hybrid DFT (HSE06) predicts that the (100) surface of Rb7Au5O2 in Immm (ending in Rb7Au5O2 over Rb7Au5O2, from the bulk band edges) has an ionization energy of 3.8 eV.

DFT (r2SCAN) gives the (110) surface of Pr9Ga4 in I4/m (ending in Pr over Ga) a tensile surface stress averaged over directions of 0.5 N/m.

r2SCAN+rVV10 with HSE06 band edges predicts that a Cu-on-Nb antisite (Cu(Nb)) in tetragonal VNbCu6Te8 in P-42m, No. 111 (remark: further charges may be stable) has a transition level above valence band (-1/-2) of 1.01 eV and a transition level below conduction band (-1/-2) of 0.34 eV.

DFT (r2SCAN) gives the (112) surface of Ti2Pt2GaBi in I-42d (ending in half a plane of Ti over GaBi, from the bulk band edges) an ionization energy of 4.2 eV.

DFT (r2SCAN) gives a (201)-oriented cubic yttrium(III) oxide surface (top layer O, then Y, YO2, 2 O and O, from the bulk band edges) an ionization energy of 6.1 eV.

hybrid DFT (HSE06) predicts that the (10-1) surface of Li3Ba2TaN4 in C2/c (ending in Ba over N, from the bulk band edges) has an electron affinity of -1.1 eV.

r2SCAN with HSE06 band edges gives a Cr substitutional on Lu (Cr(Lu)) in scheelite-type lutetium orthovanadate a zero phonon line (electron capture at charge +1) of 3.21 eV, a relaxation energy (electron capture at charge +1) of 1.10 eV, a mean phonon energy (electron capture at charge +1) of 54 meV, a lower bound on the Huang Rhys factor (electron capture at charge +1) of 20.2, a classical barrier to nonradiative capture (electron capture at charge +1) of 1.01 eV and an emission peak if radiative (electron capture at charge +1) of 2.11 eV.

r2SCAN+rVV10 with HSE06 band edges predicts that a Hg-on-Se antisite (HgSe) in trigonal HgMgSe2 in P3m1, No. 156 (1b position, fractional coordinates 1/3, 2/3, 0.11) (remark: further charges may be stable) has a zero phonon line (electron capture at charge +1) of 0.60 eV, a relaxation energy (electron capture at charge +1) of 0.57 eV, a mean phonon energy (electron capture at charge +1) of 14 meV, a lower bound on the Huang Rhys factor (electron capture at charge +1) of 41.8 and a classical barrier to nonradiative capture (electron capture at charge +1) of 0.00 eV.

r2SCAN with HSE06 band edges predicts that an O monovacancy (VO) in monoclinic Ca4SrO5 in C2/m, No. 12 (Wyck. 2c, x/a = 0, y/b = 0, z/c = 0.5) (remark: further charges may be stable) has a transition level above valence band (+2/+1) of 2.29 eV, a transition level below conduction band (+2/+1) of 2.87 eV, a transition level above valence band (+1/0) of 3.93 eV and a transition level below conduction band (+1/0) of 1.23 eV.

r2SCAN with HSE06 band edges predicts that triclinic InSeO4H in P-1, No. 2 has a p type limit above valence band of 1.67 eV and a n type limit below conduction band of 1.28 eV.

r2SCAN+U predicts that a neutral O monovacancy (VO) in cubic GaNi2O4 in Fd-3m, No. 227 (under oxygen-rich conditions) has a unrelaxed formation energy of 3.38 eV and a change of net moment of 2 μB.

r2SCAN+rVV10 with HSE06 band edges gives a F substitutional on Se (FSe) in monoclinic CdAg2SiTeSe3 in Cm, No. 8 (2a site at x = 0.85, y = 0, z = 0.7, growth conditions giving the lowest defect formation energy) a formation energy with Fermi level at valence band top (charge +1) of 0.66 eV, a formation energy with Fermi level at valence band top (charge 0) of 1.86 eV and a formation energy with Fermi level at valence band top (charge -1) of 3.20 eV.

r2SCAN+rVV10 predicts that a (001)-oriented orthorhombic InAsSe surface in Pnma, No. 62 (top layer Se, then In, from the bulk band edges) has an ionization energy of 5.3 eV.

r2SCAN+U predicts that a disordered solid solution of BaMo0.7Sn0.3(PO4)2 in P-1, No. 2 has a mean nearest neighbour distances (Mo–O) of 2.03 Å and a mean nearest neighbour distances (Sn–O) of 2.04 Å.

DFT (r2SCAN) predicts that a (01-12)-oriented rhombohedral Sc8C3N surface in R-3m, No. 166 (top layer Sc4CN, then Sc4C2 and, on the other side, top layer Sc4C2, then Sc4CN) has a mean surface energy of 1.23 J/m² and a mean tensile surface stress averaged over directions of 1.5 N/m.

r2SCAN with HSE06 band edges gives a vanadium substitutional on Zn in rhombohedral ZnYPO in R-3m, No. 166 (under the most favorable growth conditions for the defect) a formation energy with Fermi level at valence band top (charge -3) of 6.68 eV.

DFT (r2SCAN) predicts that the P-vacancy pair (PSi–VSi) in diamond cubic silicon in Fd-3m, No. 227 has a transition level above valence band (+1/0) of 0.05 eV and a transition level above valence band (0/-1) of 0.58 eV.

r2SCAN+rVV10 with HSE06 band edges gives Co on Sm's site in CsSmSiS4 in P212121 an emission width at 300 K (electron capture at charge 0) of 0.48 eV.

r2SCAN with HSE06 band edges predicts that a K substitutional on Ba (KBa) in monoclinic MgSrBaSi2O7 in P21, No. 4 (under the most favorable growth conditions for the defect) (remark: further charges may be stable) has a formation energy with Fermi level at valence band top (charge 0) of 1.33 eV and a formation energy with Fermi level at valence band top (charge -1) of 2.92 eV.

hybrid DFT (HSE06) predicts that a (010)-oriented orthorhombic AlYGeO5 surface in Pbam, No. 55 (top layer 2 O, then Y, from the bulk band edges) has an electron affinity of 3.2 eV.

r2SCAN with HSE06 band edges predicts that Ca vacancy in Ca2Ti3O8 in C2/m (in the growth that favours it most) (remark: further charges may be stable) has a formation energy with Fermi level at valence band top (charge +4) of -0.99 eV, a formation energy with Fermi level at valence band top (charge +3) of -0.34 eV, a formation energy with Fermi level at valence band top (charge +2) of 1.13 eV, a formation energy with Fermi level at valence band top (charge +1) of 2.73 eV, a formation energy with Fermi level at valence band top (charge 0) of 4.33 eV and a formation energy with Fermi level at valence band top (charge -2) of 6.52 eV.

r2SCAN with HSE06 band edges gives a Li substitutional on Mg (LiMg) in tetragonal ZnCdMg6O8 in P4/mmm, No. 123 (at (0, 0, 0), Wyckoff 1a) a transition level above valence band (0/-1) of 0.04 eV and a transition level below conduction band (0/-1) of 2.92 eV.

hybrid DFT (HSE06) gives the Al-vacancy pair (AlGa–VO) in β-gallia in C2/m, No. 12 a binding energy (positive if they attract) (Fermi level at the conduction band's bottom) of -0.13 eV and a binding energy (positive if they attract) (between neutral defects) of -0.13 eV.

r2SCAN+rVV10 predicts that monoclinic C5H4CuN2O4 in P21/c, No. 14 has a layer thickness between outermost nuclei of 7.39 Å, a layer spacing in the crystal of 8.25 Å and a shortest contact between layers of 1.79 Å.

r2SCAN+rVV10 gives roubaultite (Cu2U3O8(CO3)2(OH)2·4H2O) an energy above hull of 4 meV/atom, a cohesive energy of 5.11 eV/atom, a density of 4.84 g/cm³ and a formation energy with spin-orbit coupling of -1.826 eV/atom. When it is measured, the density is 4.71 g/cm³ (roubaultite, calculated from unit cell, X-ray).

hybrid DFT (HSE06) gives diffusion of interstitial F in zinc-blende ZnTe (singly negative) (remark: this method missed its lab check) a migration barrier (in all three dimensions) of 0.89 eV.

r2SCAN+rVV10 with HSE06 band edges predicts that chalcopyrite cadmium germanium arsenide in I-42d, No. 122 has a p type limit above valence band of -0.32 eV and a n type limit below conduction band of -0.51 eV.

DFT (r2SCAN) gives the Ga-H pair (Ga(Zn)–H(i)) in wurtzite zinc(II) oxide a binding energy (positive if they attract) (Ga_Zn(+1) + H_i(+1) → Ga_Zn–H_i(+2)) of -0.52 eV.

hybrid DFT (HSE06) predicts that a (20-1)-oriented monoclinic Cr2NiS4 surface in C2/m, No. 12 (top layer S, then Cr, from the bulk band edges) has an ionization energy of 6.3 eV.

DFT (r2SCAN) predicts that a neutral In monovacancy (VIn) in hafnium indium carbide MAX phase in P63/mmc, No. 194 (under indium-rich conditions) has a defect formation energy of 3.0 eV.

r2SCAN+rVV10 with HSE06 band edges predicts that Li in an interstitial position (Li(i)) in antifluorite sodium selenide (under the most favorable growth conditions for the defect) has a formation energy with Fermi level in mid gap of -0.21 eV.

hybrid DFT (HSE06) predicts that a (10-14)-oriented 57R-silicon carbide surface in R3m, No. 160 (top layer Si (out of Si2C), then a half layer of C, Si (out of SiC2), C, a half layer of Si4C4, Si, SiC, C (out of SiC), Si (out of SiC), C, Si3C4 (out of Si4C4) and Si, from the bulk band edges) has an ionization energy of 6.0 eV. Measurements on SiC (cubic, F-43m) find an ionisation energy of 7 eV (photoemission threshold).